DFT (r2SCAN) predicts that K2(ClF4)(HF2) in P-1 has an electrons per atom (filled shells, K 3p) of 6.0, a band centre from the valence band top (filled shells, K 3p) of -10.00 eV, an electrons per atom (filled shells, H 1s) of 0.3, a band centre from the valence band top (filled shells, H 1s) of -5.01 eV, an electrons per atom (filled shells, Cl 3p) of 3.5 and a band centre from the valence band top (filled shells, Cl 3p) of -4.62 eV.